First-principles data

- pristine am-InGaZnO4 surface, Cl atom (bonded to Si; one of 2 alike) of intact adsorbed SiHCl3, 0.86 nm⁻² coverage: r2SCAN on r2SCAN+rVV10 geometries (remark: one small patch, and a learned potential made the glass; partly dissociated, with a bond stretched by over 18%; at best metastable, as a reacted form is lower) Bader charge on Cl in the ground state -0.71 e, q_Bader(Cl) with the core hole (hole charge included) 0.04 e, adsorbate Bader electron gain in the core-hole state (overstates charge transfer) 0.20, difference between the highest and lowest initial-state Cl 2p3/2 shifts of like atoms 0.32 eV
- O-terminated TiN(111) (1 ML of O on the sites of the next N layer, with H on one third of the O atoms), Cl atom (bonded to Ti; one of 4 alike) of intact adsorbed TiCl4, 1.08 nm⁻² coverage: r2SCAN on r2SCAN+rVV10 geometries (remark: an idealized termination) Bader charge on Cl in the ground state -0.53 e, q_Bader(Cl) with the core hole (hole charge included) 0.04 e, adsorbate Bader electron gain in the core-hole state (overstates charge transfer) 0.68, difference between the highest and lowest initial-state Cl 2p3/2 shifts of like atoms 0.14 eV
- amorphous SiO2 after drying, with 1.4 free OH/nm² and exposed, strained Si centers, Cl atom (bonded to Si of the surface) of reacted HfCl4 (split into Cl3Hf (on O) and Cl (on Si)), 0.69 nm⁻² coverage: r2SCAN on r2SCAN+rVV10 geometries (remark: one small patch, and a learned potential made the glass; the surface is metastable, as it has a lower form; other products may be lower) Bader charge on Cl in the ground state -0.76 e, q_Bader(Cl) with the core hole (hole charge included) 0.05 e, adsorbate Bader electron gain in the core-hole state (overstates charge transfer) 0.17
- Ru(0001), with a quarter layer of O in hcp hollows (2×2), Cl atom (bonded to Si) of intact adsorbed SiMe2Cl2, coverage 0.99 per nm²: r2SCAN on r2SCAN+rVV10 geometries (remark: at best metastable, as a reacted form is lower) Bader charge on Cl in the ground state -0.76 e
- Ir(111) surface with a 1/4 ML (2×2) oxygen overlayer in fcc hollow sites, Cl atom (bonded to Si, and to Ir of the surface) of intact adsorbed SiCl4, 0.98 nm⁻² coverage: r2SCAN on r2SCAN+rVV10 geometries (remark: at best metastable, as a reacted form is lower) Bader charge on Cl in the ground state -0.68 e, q_Bader(Cl) with the core hole (hole charge included) -0.07 e, adsorbate Bader electron gain in the core-hole state (overstates charge transfer) 0.36
- F/a-Al2O3 at 7.2 F atoms nm⁻², Cl atom (bonded to Zr, and to Al of the surface) of intact adsorbed ZrCl4, 0.90 nm⁻² coverage: r2SCAN on r2SCAN+rVV10 geometries (remark: one small patch, and a learned potential made the glass; the surface is metastable, as it has a lower form; a bond of the surface opens) Bader charge on Cl in the ground state -0.71 e, q_Bader(Cl) with the core hole (hole charge included) 0.03 e, adsorbate Bader electron gain in the core-hole state (overstates charge transfer) 0.13
- (-111)-oriented monoclinic HfO2 after surface hydroxylation (2.3 × 10¹⁴ terminal and 2.3 × 10¹⁴ bridging OH groups/cm²), Cl atom (bonded to Mo) of intact adsorbed MoO2Cl2, 0.76 nm⁻² coverage: r2SCAN on r2SCAN+rVV10 geometries Bader charge on Cl in the ground state -0.49 e, q_Bader(Cl) with the core hole (hole charge included) 0.12 e, adsorbate Bader electron gain in the core-hole state (overstates charge transfer) 0.26
- Si(100)-p(2×2) (clean, buckled dimers), Cl atom (bonded to Si of the surface) of reacted SiMe2Cl2 (split into C2H6ClSi (on Si) and Cl (on Si)), 0.85 nm⁻² coverage: r2SCAN on r2SCAN+rVV10 geometries (remark: other products may be lower) Bader charge on Cl in the ground state -0.77 e, q_Bader(Cl) with the core hole (hole charge included) -0.04 e, adsorbate Bader electron gain in the core-hole state (overstates charge transfer) 0.16